Compound & Symmetry & System & Theory & Remark & Result \\
\hline
elemental ruthenium & P63/mmc, #194 & cleavage fracture on (11-20) planes & DFT (r2SCAN) & this method missed its lab check; r2SCAN probably overstates the clean faces' magnetism; leaves out plastic flow and lattice trapping & Griffith mode-I fracture toughness (lowest over the crack front's directions) 1.96 MPa m^0.5; Griffith mode-I fracture toughness (highest over the crack front's directions) 1.97 MPa m^0.5 \\
adlayer of tmeda on Ni/Si-terminated NiSi(010) (axes b < a < c) & - & 1.73 nm² cell, tmeda: tetramethylethylenediamine & optB88-vdW//rev-vdW-DF2 & not checked against measurements & mean adsorption energy per adsorbate (negative if bound) (0.6 per nm²) -1.94 eV; mean adsorption energy per adsorbate (negative if bound) (1.2 per nm²) -1.66 eV; mean adsorption energy per adsorbate (negative if bound) (1.7 per nm²) -1.49 eV; mean adsorption energy per adsorbate (negative if bound) (2.3 per nm²) -1.28 eV \\
gaseous In(EtCp)Me2⁻ & - & doublet, rearranged, anion of: (ethylcyclopentadienyl)dimethylindium & ωB97X-D3(BJ) & - & zero-point energy 5.677 eV \\
silicon dangling bond back-bonded to three carbon atoms near the interface of SiO2 on the polar basal faces of 4H-SiC (model #3) & - & at a depth of 0.7 Å in 4H-SiC, measured from interface 1 between its Si face (0001) and SiO2 & hybrid DFT (HSE06) & one site in one model; this method missed its lab check & isotropic Si-29 hyperfine coupling of the atom with the most spin (charge state 0) -584.0 MHz \\
gas-phase ion-pair formation e⁻ + Nb(NtBu)(OH) → Nb(NtBu)⁺ + OH⁻ + e⁻ & - & - & B2GP-PLYP-D3(BJ)//ωB97X-D3(BJ) & not checked against measurements; a ground state's spin is unsure & thermochemical threshold energy at 0 K 9.54 eV \\
reduced-density amorphous InGaZnO4 (ρ = 5.24 g cm⁻³) & - & In atom (bonded to 5 O at 2.02 to 2.19 Å), non-defective cell, melt-quench realization 8 & DFT (r2SCAN) & such values missed their lab check, which had only other elements; a learned potential made the glass & quadrupole coupling C_Q of ¹¹⁵In -231 MHz; field-gradient asymmetry η 0.19 \\
1H-CaAlSi & P-6m2 & r2SCAN structure & hybrid DFT (HSE06) & - & mean Fermi velocity 8.15 ×10⁵ m/s \\
bare Mo(110) & - & C atom (in CH3; bonded to 3 H, and to 3 Mo of the surface) of reacted AlHMe2 (split into CH3Al (on Mo), H (on Mo) and CH3 (on Mo)), coverage 0.89 per nm² & r²SCAN on r²SCAN+rVV10 geometries & other products may be lower & Bader charge of C (ground state) -0.59 e; Bader charge of C (with the core hole, counting its charge) -1.30 e; adsorbate's gain of Bader electrons with the core hole (which overstates the charge transfer) 0.60 \\
amorphous In-Ga-Zn oxide (In:Ga:Zn = 2:1:2) & - & O atom (bonded to 2 Ga and 2 Zn; 2.86 Å from the defect) at an O vacancy holding two H (charge 0; as two H on metals; the missing O was bonded to 3 In and 1 Ga; nearest metals Ga at 1.9 Å, In at 2.3 Å, In at 2.6 Å, In at 2.6 Å and Ga at 3.3 Å) & DFT (r2SCAN) & not checked against measurements; a learned potential made the glass; with the core hole its sign may differ & initial-state O 1s binding-energy shift (relative to its element's mean in the defect-free film) 0.50 eV; initial-state O 1s binding-energy shift (relative to the same atom without the defect) 0.06 eV \\
shorted ferroelectric capacitor with P4mm BaTiO3(001) meeting the terminal Co plane of CoAl(001) at both interfaces & - & 17 cation layers, BaO-terminated, CsCl-type CoAl strained to match the film, abrupt interfaces, single domain, layers numbered from the interface the polarization points away from & r²SCAN+rVV10 & not checked against measurements & mean cation Bader charge in cation plane 13 1.56 e; mean cation Bader charge in cation plane 14 2.30 e; mean cation Bader charge in cation plane 15 1.56 e; mean cation Bader charge in cation plane 16 2.26 e; mean cation Bader charge in cation plane 17 1.39 e \\
gaseous ZrH2Cl2 & - & name: dichlorodihydridozirconium & ωB97M-V without VV10//ωB97X-D3(BJ) & - & dipole moment 0.27 D \\
gas-phase reaction Pt(MeCp)Me3 + H2O → PtMe3(OH) + MeCpH & - & - & PBE0-D3(BJ) & not checked against measurements; the saddle lies below the separated products; the barrier from the reactants' complex may be much higher & activation enthalpy at 298 K (one step, from separated reactants) 85.8 kJ/mol; activation entropy at 298 K and 1 bar (one step, from separated reactants) -161 J/(mol K) \\